Computed values

r²SCAN+rVV10 run on Ta(100)/Y3TaO7(010) interface finished: shortest interatomic distance across the interface = 2.12 Å, interface dipole potential = 0.431 eV
dielectric-dependent PBE0 run on amorphous Al0.6Hf0.4O1.7–GaN interface (remark: a learned potential made the glass) finished: calculated gate dielectric bandgap = 6.81 eV